RPBE gives Al substitutional for Si at the C11b MoSi$_2$ (211) twin boundary (0.85 nm² per solute atom) (remark: not checked against measurements) a minimum segregation energy over all sites, relative to a substitutional site in bulk MoSi$_2$ (negative if bound) of -0.58 eV.